DFT results

Formula, Space group, System, Theory, Remark, Result
the gas-phase dissociation GeH3(tBu) → GeH3 + tBu, -, -, CCSD(T)//ωB97X-D3(BJ), not checked against measurements, dissociation energy at 0 K 3.04 eV
"polar orthorhombic ZrO₂ (No. 29) with Y on 12.5% of cation sites, filling adjacent cation planes perpendicular to the b axis one after another, and compensating vacancies on 3.12% of O sites", -, "stress-free, Zr28Y4O62 cell, single domain, axis 1 the long one and 3 along the polarization as counted from fluorite", PBEsol, not checked against measurements; the polar phase is strongly distorted, piezoelectric coefficient d31 1.3 pm/V; piezoelectric coefficient d32 -2.8 pm/V; piezoelectric coefficient d15 1.2 pm/V; piezoelectric coefficient d24 14.7 pm/V
isolated neutral Xe–W atom pair, -, "lowest electronic state found, relative to the separate atoms", scalar-relativistic CCSD(T), "not checked against measurements; lacks spin-orbit coupling, which matters here", pair interaction energy at an interatomic distance of 1.2 Å 141.9 eV; pair interaction energy at an interatomic distance of 1.3 Å 96.76 eV; pair interaction energy at an interatomic distance of 1.4 Å 65.81 eV; pair interaction energy at an interatomic distance of 1.5 Å 44.82 eV; pair interaction energy at an interatomic distance of 1.6 Å 30.34 eV; pair interaction energy at an interatomic distance of 1.8 Å 13.86 eV
gas-phase reaction Al(CH3O)Cl2 → AlHCl2 + HCHO, -, -, ωB97M(2)//PBE0-D3(BJ), not checked against measurements, reaction enthalpy at 298 K 209.4 kJ mol⁻¹
"XeF2 adsorbed on bare cubic TaN(100), distorted", -, "coverage 0.65 per nm², reacted: split into Xe (on Ta) and 2 × F (on Ta), 2 Xe-F bonds opened", r2SCAN+rVV10, "this method missed its lab check; the thin slab distorts; the surface is metastable, as it has a lower form", "ΔE_ads, reactive, from the gas phase (exothermic < 0) -9.03 eV"
amorphous SiO2 with 4.1 OH per nm², -, "reaction OH* + BuNH2 → C4H10N* + H2O (BuNH2 = butylamine), 1.45 nm² cell", ωB97M-V//r2SCAN+rVV10, not checked against measurements; one patch of a glass that a learned potential made; the gaseous product is hardly bound there; the slab has a lower form, adsorbed-product state energy with respect to the isolated reactants 0.19 eV
bare RuAl(110), -, "adsorbed atomic Br, coverage 1.00 per nm²", r2SCAN on r2SCAN+rVV10 geometries, -, post-adsorption work function φ 4.83 eV
nitrogen-decorated oxygen vacancy close to the a-Al₂O₃/bixbyite-In₂O₃(001) interface, -, 5.2 Å into the amorphous Al2O3 from interface 1, HISS, one site in one model; the passivant doesn't stay bonded at the defect; includes a wider rearrangement of the stack; the same calculation in HSE06 missed its lab check, ε(+4/+3) above E_V of bixbyite In₂O₃ 1.98 eV
gaseous GaBr2, -, name: gallium dibromide, ωB97M-V without VV10//ωB97X-D3(BJ), not checked against measurements, mean static electronic polarizability ⟨α⟩ 11.7 Å³
4H-SiC, -, "hydrogen at an interstitial site complexed with a vacant carbon site, 4H polytype, charge 0, spin 1/2, on the quasi-cubic site of C, about Cs symmetry, nucleus: Si with 1 H at 1.56 Å and 3 C at 1.86 to 1.88 Å, 3.26 Å from the atom with the most spin", DD-PBE0 on HSE06 geometries, -, Voronoi atomic spin population ρ 0.116 electrons
electron-attachment-induced SiH₃O loss from gas-phase ZnCl(OSiH₃) giving ZnCl⁻, -, -, ωB97M-V//ωB97X-D3(BJ), not checked against measurements, 0 K thermochemical limit for the reaction 2.19 eV
amorphous indium gallium zinc oxide with an atomic ratio of In:Ga:Zn = 2:1:2, -, "O atom (neighbours Zn at 2.05 Å (which has 4 O), In at 2.16 Å (5 O), In at 2.28 Å (5 O), In at 2.38 Å (5 O); 2.35 Å from the defect) with the most spin in its sphere at interstitial H (charge 0; as H on metal; nearest metals Zn at 1.7 Å, In at 2.0 Å, Zn at 3.1 Å, In at 3.2 Å and Ga at 3.3 Å)", r2SCAN, a learned potential made the glass; the structure isn't a minimum in HSE06; this form is never the stable one in HSE06, s contribution to the local spin moment in the PAW sphere 0.004 electrons; p contribution to the atom's net spin in its projector augmented-wave (PAW) sphere 0.177 electrons
vapor-phase N₂H₄ addition to WOCl₄ producing W(NH₂NH)(OH)Cl₄, -, -, CCSD(T)//ωB97X-D3(BJ), not checked against measurements, enthalpy of reaction at 298 K -28.7 kJ mol⁻¹
ZnEt2 adsorbed on β-Si3N4(0001) with 6.0 NH2 and 6.0 NH per nm², -, "coverage 0.67 per nm², intact", RPBE-D3//r2SCAN+rVV10, not checked against measurements, "E_slab+ads − E_slab − E_ads,free -0.74 eV"
WF₄ + NH₂ dissociation channel of the isolated WF₄(NH₂) molecule, -, -, B2GP-PLYP-D3(BJ)//ωB97X-D3(BJ), not checked against measurements, dissociation energy at 0 K 3.66 eV
Si(100)-2×1 with both atoms of every dimer capped by a single H, -, "reaction Si-H* + AlMe2(OiPr) → Si-AlMe(OiPr)* + CH4 (ligand exchange on a hydrogen-ended surface), 1.18 nm² cell", transition-state theory on ωB97M-V//r2SCAN+rVV10, not checked against measurements, log10(k/s⁻¹) from the adsorbed state at 100 °C -7.0; log10(k/s⁻¹) from the adsorbed state at 200 °C -2.8; log10(k/s⁻¹) from the adsorbed state at 300 °C -0.1; log10(k/s⁻¹) from the adsorbed state at 400 °C 1.8
amorphous InGaZnO4 with 6.9 OH per nm², -, "intact adsorbed O3, coverage 0.86 per nm²", r2SCAN on r2SCAN+rVV10 geometries, "one small patch, and a learned potential made the glass; the surface is metastable, as it has a lower form; a bond of the surface opens", E_vac(with adsorbate) − E_vac(without adsorbate) 0.54 eV
substitutional F on the O site in amorphous In-Zn-O (In:Zn = 2:1), -, "at an O site originally bonded to Zn at 2.07 Å, Zn at 2.10 Å, In at 2.17 Å, In at 2.32 Å, Fermi level at the conduction band minimum, against ½F2 and ½O2", DD-PBE0, a learned potential made the glass; not checked against measurements; one site in one model, ΔE_f (charge +1) -1.52 eV
Co1 Si2, Fm-3m, "fluorite-type structure, in tension along [100], other stresses relaxed", r2SCAN, "run without spin, though a magnetic state lies lower at the highest stress; past the first instability in r2SCAN", "ε_trans (⊥ load, ⊥ [010]) at ε_axial = +15% -4.9 %; ε_trans (⊥ load, ⊥ [010]) at ε_axial = +17.5% -5.5 %; ε_trans (⊥ load, ⊥ [010]) at ε_axial = +20% -6.1 %; ε_trans (⊥ load, ⊥ [010]) at ε_axial = +22.5% -6.6 %; ε_trans (⊥ load, ⊥ [010]) at ε_axial = +25% -7.0 %; ε_trans (⊥ load, ⊥ [010]) at ε_axial = +27.5% -7.4 %"
hydrogenated amorphous silicon carbonitride (SiCN:H) with 39% H (modelled as Si36N22C28H54), -, "reaction Si-CH3 + HBr → Si-Br + CH4 of one molecule with one Si-CH3 bond, at one 1.87 Å bond picked for a low product, with the attacked Si bonded to 2 N and 2 C, and the leaving C to 3 H and 1 Si at angles of 110°, 111° and 113° to the bond", transition-state theory on r2SCAN+rVV10, not checked against measurements; the glass is a bond-switching model; may be several orders of magnitude too high; no tunnelling or back reaction, "log10 rate coefficient (s⁻¹, molecule already at the bond, 25 °C) 4.6; log10 of the reaction rate per bond in s⁻¹ at 25 °C, in equilibrium with the gas at 1 bar -8.1"
free-standing (001) slab of polar orthorhombic (Pca21) Hf₀.₅Zr₀.₅O₂ with 6 cation layers, -, "polar axis c, Hf and Zr in alternate planes, 1×2 cell, with 2 × (OH⁻ added on the positive face and H⁺ added on the negative face), doped with 1 Ti for Hf per 53 Å² cell, dopants in the middle layers", r2SCAN+rVV10, not checked against measurements, average effective coordination number of Ti 5.1; average Ti–ligand distance in the first coordination shell 1.971 angstrom; mean net atomic charge of Ti from Bader analysis 2.33 e; average change in bond vectors far from the dopants 0.02 angstrom
*CH₃N(CH₂)CH₂CH(CH₃)O + *O → *CH₃N(CH)CH₂CH(CH₃)O + *OH on Ni(111), -, -, harmonic transition-state theory on rev-vdW-DF2, this method missed its lab check on barriers, log10 of the forward rate constant in site⁻¹ s⁻¹ at 200 °C and unit coverages 1.5; log10 of the forward rate constant in site⁻¹ s⁻¹ at 300 °C and unit coverages 3.6; log10 of the forward rate constant in site⁻¹ s⁻¹ at 400 °C and unit coverages 5.1; log10 of the backward rate constant in site⁻¹ s⁻¹ at 300 °C and unit coverages 3.2
a single Ru adatom on Ru(0001) with Zn in a quarter of its top layer, -, -, transition-state theory on r2SCAN+rVV10 with PBEsol's prefactor, not checked against measurements; the slab's magnetism may be an artefact; the added element's arrangement is assumed, adatom hop rate per path along the easy diffusion direction at 25 °C 8.3e-06 s⁻¹; adatom hop rate per path along the easy diffusion direction at 100 °C 0.029 s⁻¹; adatom hop rate per path along the easy diffusion direction at 250 °C 320 s⁻¹; adatom hop rate per path along the easy diffusion direction at 400 °C 55000 s⁻¹
amorphous Ga₂O₃ (a-Ga₂O₃), -, "Ga atom (with a share of the trapped electrons; neighbours O at 1.87, 1.87 and 1.88 Å; nearest metal Ga at 2.36 Å; 4.85 Å from the defect) at an O vacancy holding one H (charge -1; as H on metal; the missing O was bonded to 3 Ga; nearest metals Ga at 1.6 Å, Ga at 1.9 Å, Ga at 2.4 Å, Ga at 3.2 Å and Ga at 3.5 Å)", HSE06 on r2SCAN geometries, "such values missed their lab check; a learned potential made the glass; metals trap two of the electrons, and in HSE06 such forms are almost never as stable as charge +1", quadrupole interaction constant C_Q of the ⁷¹Ga nucleus -27.5 MHz; quadrupolar asymmetry parameter η_Q 0.26